First-principles data

Task: estimate the r²SCAN+DMFT at 600 K with a fixed double counting result for tetragonal Fe₄Pt₅ (space group #139).
Answer: magnetic ions' share of the states at the poorer edge of the gap by DMFT, taken as 0 if there is no gap or a wide band sets it 0.00 % and mean lasting moment of the Fe atoms by DMFT 2.57 μB

Q: What does r²SCAN+DMFT at 600 K give for triclinic Cu₅V₂O₁₀ (space group #2)?
A: The magnetic ions' share of the states at the poorer edge of the gap by DMFT, taken as 0 if there is no gap or a wide band sets it is 45 %.